An ultrathin sheet of ordered SnPtSe2.5S1.5 was studied in PET-OMAD-S (machine-learned potential), where its formation energy equals -0.39 eV per atom.

Within PET-MAD-S 1.6 (machine-learned potential), an ultrathin sheet of ordered Hf0.5Zr0.5Se1.5Te0.5 in Pm, #6 (1 layer) (remark: doubtful: it includes the strain energy of another functional's geometry) is found to have a formation energy of -1.40 eV per atom.